CdₓZn₁₋ₓO (x = 0.125)–ZnO heterointerface (substrate: Cd₀.₁₂₅Zn₀.₈₇₅O(10−10)) by HSE06 with spin–orbit coupling → conduction band offset Ec(second layer) − Ec(first layer) 0.254 eV, calculated Eg(first layer) 2.13 eV, calculated Eg(second layer) 2.40 eV
Si₁₋ₓGeₓ (x = 0.1875)–Si₁₋ₓGeₓ (x = 0.875) heterointerface (substrate: Ge(001)) by HSE06 with spin–orbit coupling → conduction band offset Ec(second layer) − Ec(first layer) 0.646 eV, valence band offset Ev(first layer) − Ev(second layer) -0.348 eV, calculated Eg(first layer) 0.513 eV, calculated Eg(second layer) 0.811 eV
ZnS0.3125Se0.1875Te0.5/GaAs on In0.3125Ga0.6875As(110) by HSE06 with spin–orbit coupling (remark: this method failed a lab check: barrier for electrons) → conduction band offset Ec(second layer) − Ec(first layer) -0.662 eV
β-In0.5Ga1.5O3/β-In0.25Ga1.75O3 on β-In0.25Ga1.75O3(010) by a dielectric-dependent hybrid with spin–orbit coupling → conduction band offset Ec(second layer) − Ec(first layer) 0.231 eV, calculated Eg(first layer) 4.45 eV, calculated Eg(second layer) 4.75 eV